Computed values

compound & space group & case & functional & remark & result \\
\hline
hexagonal gallium(III) nitride & - & Sc on the Ga site adjacent to a vacancy on the N sublattice, charge -1, spin 1, about Cs symmetry, nucleus: Ga with 4 N at 1.94 to 1.95 Å, 5.08 Å from the atom with the most spin & PBEsol on HSE06 geometries & the ground state is unsure & integrated spin magnetization in the atom's Voronoi volume 0.014 electrons \\
4H-carborundum & - & C-on-Si antisite defect adjacent to F on the C site, 4H polytype, charge +2, spin 1/2, on the hexagonal site of Si and the quasi-cubic site of C, about Cs symmetry, nucleus: Si with 4 C at 1.87 to 1.92 Å, 2.69 Å from the atom with the most spin, mean of 2 alike & HSE06 & - & integrated spin magnetization in the atom's Voronoi volume 0.038 electrons; l = 0 projected spin population in the atom's PAW sphere 0.008 electrons; l = 1 component of the spin population in the atom's PAW sphere 0.011 electrons; d contribution to the site's PAW-sphere spin magnetisation 0.006 electrons \\
diamond cubic elemental silicon & Fd-3m & Au at a substitutional site adjacent to Te at a substitutional site, charge +1, spin 1, about C3v symmetry, nucleus: Si with 4 Si at 2.35 to 2.36 Å, 7.71 Å from the atom with the most spin, mean of 6 alike & HSE06 & the ground state is unsure & integrated spin magnetization in the atom's Voronoi volume 0.015 electrons; l = 0 projected spin population in the atom's PAW sphere 0.001 electrons; l = 1 component of the spin population in the atom's PAW sphere 0.006 electrons; d contribution to the site's PAW-sphere spin magnetisation 0.001 electrons \\
ordered Hf0.5Zr0.5O2 & Pc & Sc on the Hf site adjacent to Y on the Zr site, polar orthorhombic phase, Hf and Zr in alternate (001) planes, charge -1, spin 1/2, about C1 symmetry, nucleus: Hf with 7 O at 2.03 to 2.26 Å, 4.55 Å from the atom with the most spin & r2SCAN on HSE06 geometries & this charge is never the stable one & integrated spin magnetization in the atom's Voronoi volume 0.001 electrons \\
o-hafnium dioxide & Pca2_1 & La on the Hf site adjacent to Ta on the Hf site, charge -3, spin 1/2, about C1 symmetry, nucleus: Ta with 6 O at 2.00 to 2.39 Å and 1 Hf at 2.93 Å, part of the defect and with the most spin & r2SCAN on HSE06 geometries & the electron may be partly the host's own & integrated spin magnetization in the atom's Voronoi volume 0.527 electrons \\
cubic carbon & Fd-3m & Cd at a substitutional site, charge 0, spin 1, about C3v symmetry, nucleus: C with 3 C at 1.48 to 1.50 Å and 1 Cd at 1.92 Å, with the most spin, mean of 3 alike & r2SCAN on HSE06 geometries & - & integrated spin magnetization in the atom's Voronoi volume 0.387 electrons \\
m-zirconium oxide & - & Nb on the Zr site adjacent to Y on the Zr site, charge +1, spin 1/2, about C1 symmetry, nucleus: Nb with 7 O at 1.89 to 2.28 Å, part of the defect, 3.69 Å from the atom with the most spin & PBEsol on HSE06 geometries & - & integrated spin magnetization in the atom's Voronoi volume -0.003 electrons \\